Simulation summary

With DD-PBE0 on HSE06 geometries, we obtain for a $\mathrm{B_{i}}$ center in 4H-SiC (4H polytype, charge +2, spin 1/2, about C3v symmetry, nucleus: C with 4 Si at 1.87 to 1.90 Å, 4.49 Å from the atom with the most spin, mean of 3 alike) a carbon-13 contact hyperfine coupling of 10.6 MHz, a ¹³C anisotropic hyperfine parameter b (A∥ = a + 2b) of 1.03 MHz and a Voronoi atomic spin population ρ of 0.011 electrons.